Calculated properties

With GGA-PBEsol, we obtain for Nb3Sb [Pm-3n] a formation energy of -0.35 eV per atom.

With PET-MAD-S 1.6 (machine-learned potential), we obtain for MgBeZn2Te4 [P3m1] a formation energy of -0.64 eV per atom.

With GGA-PBEsol, we obtain for RhPS [Pmn2₁, no. 31] a formation energy of -0.81 eV per atom.

Calculations on Y2Pt2In [P4/mbm] with SevenNet-0 (machine-learned potential) yield a formation energy of -1.12 eV per atom.